{"formula": "Ca₂PPt", "sg": "Amm2, #38", "xc": "GGA-PBEsol", "transverse speed of sound in a polycrystal [km/s]": 2.281, "elastic Debye temperature [K]": 269.0}
{"formula": "Heusler PbPd₂Sc(110) surface", "case": "d_slab = 4.7 Å", "xc": "r²SCAN", "surface energy [J/m²]": 0.95}
{"formula": "B20 NiSi", "sg": "P213", "xc": "r2SCAN+rVV10", "remark": "doubtful: it includes the strain energy of another functional's geometry", "formation energy [eV per atom]": -0.39, "measured": "NiSi (Pnma): formation enthalpy -20.6 kcal/mol (298 K)"}
{"formula": "Mo₂O₇Y₂", "sg": "Fd-3m, #227", "case": "strontium substituting for yttrium (SrY), substitution level 1/8", "xc": "HISS", "net spin moment of the cell [μB]": 15, "largest spin moment on one atom [μB]": 1.342}
{"formula": "As₃P₂SbY₆", "sg": "Cm, #8", "xc": "HSE06", "computed band gap [eV]": 0.00}
{"formula": "ordered Al₀.₅Ga₁.₅S₂Se", "sg": "Cm, #8", "xc": "r²SCAN", "remark": "doubtful", "mean electron effective mass [electron masses]": 0.49}
{"formula": "ordered CdSe₀.₂₅Te₀.₇₅", "sg": "Amm2, #38", "case": "gallium substituting for cadmium (GaCd) (next to 4 Te), 6.25% Ga doping", "xc": "r²SCAN", "lattice constant a [Å]": 4.605, "lattice constant b [Å]": 9.099, "lattice constant c [Å]": 12.80, "mean distance from the doped site to its 4 nearest neighbours [Å]": 2.719, "change in volume per atom [%]": -0.234}
{"formula": "Fe₅Sn(10-10) surface", "sg": "P-3m1, #164", "case": "d_slab = 3.5 Å", "xc": "GGA-PBEsol", "surface energy [J/m²]": 2.45}
{"formula": "NiPd₅(101) surface", "sg": "P4/mmm, #123", "case": "d_slab = 5.3 Å", "xc": "WC", "density of states within about 0.2 eV of the Fermi level [states/eV per atom]": 2.064, "spin polarisation near the Fermi level [%]": -38.56, "largest spin moment on one atom [μB]": 0.963}
{"formula": "MoRu3Si2", "sg": "P4/mmm", "case": "(101) surface, 11.0 Å film", "xc": "GGA-PBEsol", "work function [eV]": 4.42}
{"formula": "infinite-layer CaCuO₂", "xc": "r²SCAN", "density of states within about 0.4 eV of the Fermi level [states/eV per atom]": 0.177}
{"formula": "yttrium(III) bromide", "sg": "R-3, #148", "case": "atomically thin sheet, 4 ML", "xc": "r2SCAN+D3(BJ)-ATM", "electron affinity [eV]": 3.35}